DFT results

| Formula | Symmetry | System | Functional | Remark | Result |
|---|---|---|---|---|---|
| one tungsten atom incorporated in gamma-phase TiAl at the aluminum lattice site 2.7 Å below the (110) surface terminated by aluminum | - | indices of the four-atom cell | rev-vdW-DF2 | this method missed its lab check on pure metals | substitution energy E_sub (W on the Al site, elemental solid reference states) 1.01 eV; segregation energy ΔE_seg referenced to a like site 5.5 Å beneath the surface (negative values favour this site) 0.10 eV |
| elementary step CHCCHCCHCHO* + * → CHCCHCCHCO* + H* on Ru(0001) | - | - | harmonic transition-state theory on RPBE//rev-vdW-DF2 | - | log10 kf(200 °C) in s⁻¹ 12.9; log10 kf(300 °C) in s⁻¹ 12.9; log10 kf(400 °C) in s⁻¹ 13.0; log10 of the backward rate constant in site⁻¹ s⁻¹ at 300 °C and unit coverages 8.4; log10 of the fraction of gas-phase collisions with the surface that lead to reaction at 300 °C 0.0 |
| SiH₂(CH₃)₂ on the (0001) surface of cobalt | - | - | optB88-vdW//rev-vdW-DF2 | the same calculation in rev-vdW-DF2 missed its lab check on binding energies; some starts fell apart, so it may be short-lived | ΔG of adsorption at 200 °C and a pressure of 10 Pa, harmonic adsorbate model 0.68 eV; ΔG of adsorption at 300 °C and a pressure of 10 Pa, harmonic adsorbate model 0.89 eV; ΔG of adsorption at 400 °C and a pressure of 10 Pa, harmonic adsorbate model 1.10 eV |
| β-Si₃N₄(0001) with 6.0 NH₂/nm² and 6.0 NH/nm² | - | band of the N-H stretch of weakly hydrogen-bonded NH bonded to two Si (one mode per cell) at the reacting site after the step N-H* + SiH3(NiPr2) → N-SiH3* + HNiPr2, 1.5 nm² cell | rev-vdW-DF2 | not checked against measurements; the product may have lower forms | per-cell infrared absorption intensity for light polarized normal to the surface 14 km/mol |
| gaseous SiBr4 | - | 10 Pa in 100 Pa of N2 | unimolecular rate theory on r2SCAN-D4//PBE0-D3(BJ) | the same calculation in ωB97M-V missed its lab check on main-group rates | log₁₀ k_uni,tot (s⁻¹), upper bound for one-step decomposition at T = 100 °C -32.0; log₁₀ k_uni,tot (s⁻¹), upper bound for one-step decomposition at T = 200 °C -22.1; log₁₀ k_uni,tot (s⁻¹), upper bound for one-step decomposition at T = 300 °C -15.8; log₁₀ k_uni,tot (s⁻¹), upper bound for one-step decomposition at T = 400 °C -11.4 |
| clean (110) surface of tungsten | - | reaction Mo(NtBu)2(NMe2)2 → Mo(NtBu)(NMe2)2* + NtBu* (Mo(NtBu)2(NMe2)2 = bis(tert-butylimido)bis(dimethylamido)molybdenum) at a full inhibitor layer of butanal (bound by butanal → C4H7O* + ½ H2; 4.0 per nm²), less one molecule per cell,, 1.48 nm² cell, gas at 10 Pa | transition-state theory on optB88-vdW//r2SCAN+rVV10 | not checked against measurements; an unconfirmed saddle; its electronic state is in doubt; with estimated vibrations | common logarithm of the forward reaction rate coefficient (per second, from the adsorbed state) at 250 °C -13.3 |
| cuprite cuprous oxide | - | Au incorporated on the Cu sublattice | DFT (r2SCAN) | - | Bader charge of the Au atom in charge state 0 0.24 e |
| bare α-Al₂O₃(0001) slab | - | ordered monolayer of the phosphonic acid C8H19O3P (R-PO(OH)2 → RPO3H* + H*, R = octyl, H* on a surface anion), 3.41 molecules per nm², 2 per cell | rev-vdW-DF2 | protons moved, so the layer isn't quite the equation's product; includes a rearrangement of the surface | number of gauche torsions along the tails, Ng 0 per cell; mean count of surface attachment bonds 2 per molecule; mean d(O_mol–Al_surf) 1.79 Å |
| an O vacancy near the interface of amorphous HfO2 on amorphous InGaZn4O7 | - | 5.5 Å into the amorphous InGaZn4O7 from interface 1, at a site bonded to 1 In + 3 Zn, Fermi level at the VBM of amorphous InGaZn4O7, against O2 molecules | hybrid DFT (HSE06) | one site in one model; not converged with the cell's size; not checked against measurements | E_form(q = +1) 1.57 eV |
| amorphous In2O3 | - | O atom (of a hydroxyl; neighbours In at 2.19 Å (which has 5 O), In at 2.25 Å (5 O), In at 2.54 Å (6 O); H at 0.978 Å; 0.98 Å from the defect) at interstitial H (charge +1; as a hydroxyl; nearest metals In at 2.6 Å, In at 2.6 Å, In at 2.6 Å, In at 3.1 Å and In at 3.5 Å), 1 eV broadening, energy scale calibrated to ZnO's measured peak | r2SCAN with half a core hole | not checked against measurements; a learned potential made the glass | O K-edge XANES peak height (absolute cross section, peak 1 of 3) 1.28 Mb; peak absorption cross section at the oxygen K edge (2nd peak out of 3) 0.95 Mb; absolute height of the 3rd of 3 oxygen K-edge absorption peaks 0.94 Mb |
| gas-phase ion-pair formation e⁻ + ZrCpMe2 → ZrCpMe⁺ + CH3⁻ + e⁻ | - | - | ωB97M-V//ωB97X-D3(BJ) | not checked against measurements | thermodynamic energy threshold E_thr at 0 K 8.72 eV |
| hydroxylated rutile SnO2(110), with 4.7 terminal OH and 4.7 bridging OH per nm² | - | reaction (O)2Sn(NMe2)2* + H2O → (O)2Sn(NMe2)(OH)* + HNMe2 (co-reactant's ligand exchange; following O-H* + Sn(NMe2)4 → O-Sn(NMe2)3* + HNMe2 and then O-H* + O-Sn(NMe2)3* → (O)2Sn(NMe2)2* + HNMe2; the grafted Sn is bonded to two O of the surface), 1.29 nm² cell | r2SCAN+rVV10 | sensitive to the slab's thickness; the starting fragment isn't quite the equation's | zero-point vibrational contribution to the activation energy out of the adsorbed precursor state -0.12 eV; zero-point correction to ETS, with the separated reactants as the zero of energy 0.01 eV; zero-point vibrational energy (ZPVE) correction to the adsorption energy of the reactant before it reacts 0.13 eV; ΔE_ZPE of the overall reaction, from separated reactants to separated products 0.05 eV |
| BaPdSb2 | Cmcm | r2SCAN structure, axes a < c < b | LAK + Boltzmann transport with a constant mean free path | the same calculation in r2SCAN missed its lab check; without dispersion, so weakly bound layers or chains may lie too far apart; so anisotropic that a polycrystal's value can lie far from the mean | apparent carrier conc. n_Hall at 295 K (from magnitude of avg. RH) 0.895 ×10²² cm⁻³; μ_Hall/ℓ (T = 295 K, MFP ℓ in nm) 2.42 cm2/V·s |
| dissociation of adsorbed CH₃CH₂CH₂ into adsorbed CH₃CHCH₂ and H on the Al/Rh-terminated RhAl(110) surface | - | - | r2SCAN+rVV10//rev-vdW-DF2 | the same calculation in rev-vdW-DF2 missed its lab check | activation energy (Ea) relative to the adsorbed reactant state 0.46 eV |
| the gas-phase dissociative ionization e⁻ + HfOF → HfO⁺ + F + 2 e⁻ | - | - | r2SCAN-D4//ωB97X-D3(BJ) | not checked against measurements | thermodynamic energy threshold E_thr at 0 K 13.92 eV |
| reaction Cu(cod)* → Cu* + cod* on Al-terminated θ-CuAl2(001) | - | cod: 1,5-cyclooctadiene | harmonic transition-state theory on r2SCAN+rVV10//rev-vdW-DF2 | the same calculation in rev-vdW-DF2 missed its lab check on barriers; the saddle has no imaginary mode on a rigid slab; the surface itself rearranges | log10 kf(200 °C) in s⁻¹ 4.6; log10 kf(300 °C) in s⁻¹ 6.1; log10 kf(400 °C) in s⁻¹ 7.2 |